Computed values

Ir3ZnB2 (P4_2/mmc, No. 131); r2SCAN; net magnetic moment μ 0.0 Bohr magnetons per atom
SrMg2H6 (P4/mmm, No. 123); r2SCAN; net magnetic moment μ 0.0 Bohr magnetons per atom
Li2Si2O5 (LS2) (Ccc2, No. 37); r2SCAN; net magnetic moment μ 0.0 Bohr magnetons per atom
CaLaRh2Ge2 (Pmma, No. 51); r2SCAN; net magnetic moment μ 0.0 Bohr magnetons per atom